Simulation summary

* SrTiF₆ (Fm-3m): r2SCAN+U net magnetization 0.0 μB per atom
* CoPS (Pca2₁): DFT (r2SCAN) net magnetization 0.0 μB per atom